Calculated properties

Within TM, Ca3Zn4 [Immm, no. 71] is found to have a density of states within about 0.2 eV of the Fermi level of 0.738 states/eV per atom.